First-principles data

DFT-HSE06 run on Mg₄MoTeO₁₀ (space group Amm2, #38) finished: maximum zone-centre vibrational frequency of the computational cell = 875.8 cm-1
DFT-PBEsol run on Y3AlN (space group Pm-3m) finished: maximum zone-centre vibrational frequency of the computational cell = 435.5 cm-1, ν (Hill average) = 0.200, vL (polycrystal) = 6.274 km s⁻¹, transverse elastic wave velocity in the polycrystal = 3.844 km s⁻¹, Debye temperature from elastic constants = 457.4 K
DFT-r2SCAN run on RbAsCl₃F (space group P1, #1) finished: maximum zone-centre vibrational frequency of the computational cell = 635.9 cm-1, ΔH_mix relative to RbAsF₄ (C2) and RbAsCl₄ (C2) = -3.818 meV/atom
DFT-HSE06 run on Mg₂Hg₄Te₃Se₃ (space group P1, #1) finished: maximum zone-centre vibrational frequency of the computational cell = 284.2 cm-1, ΔH_mix relative to MgHg₂Te₃ (Imm2) and MgHg₂Se₃ (Imm2) = 22.15 meV/atom